Simulation summary

We ran r2SCAN+rVV10 on the ligand transfer F* + AlCl(CH3)2 → CH3* + AlFCl(CH3), which hands CH3 to a top In atom (originally bonded to 3 O and 3 F) on fluorinated bixbyite In2O3(111), with 3.4 F per nm² (1.78 nm² cell) (remark: not checked against measurements; the reagent may bind far more strongly at the surface's O) and found that its E_ads of the reactant prior to reaction (more negative = stronger binding) is -2.35 eV. We ran HISS on a Ga dangling bond (backed by three N) with added SH near the interface of HfO2 on GaN(0001) (depth 0.7 Å in the GaN, Ga-polar (0001) face against HfO2, interface 1) (remark: one site in one model; shallow levels aren't counted; a lower structure may be missing; the passivant also bonds to other atoms; its depth differs with its charge) and found that its thermodynamically stable charge state for EF at the GaN valence band maximum is 2 e and its q (EF at GaN CBM) is 0.00 e.